First-principles data

- In2AlF6 in C2/m, (010) facet, film thickness 14.5 Å: r2SCAN density of electronic states g(E) within roughly 0.2 eV on either side of the Fermi level 0.052 states/eV per atom